DFT results

TiN on nitride planes Al·Al·Al·Al·Al·Al·Al·Al·Al·Al·Al·Al·Al on GaN at −2.4% strain, In in channel plane 3; PBE (remark: planes in order from the GaN); sheet density: 28.9 10¹²/cm²; mean barrier height: 1.91 eV; least buckling of a nitride plane: 0.61 Å; depth of the electron gas: 5.93 Å; subband splitting: 1.19 eV
+0%-strained GaN heterostructure with four AlN and then three GaN monolayers, a top layer of NbN and indium in plane 2 of the channel; PBE (remark: planes in order from the GaN); sheet density: 9.70 10¹²/cm²; mean barrier height: 1.28 eV; least buckling of a nitride plane: 0.58 Å; depth of the electron gas: 3.91 Å; subband splitting: 0.785 eV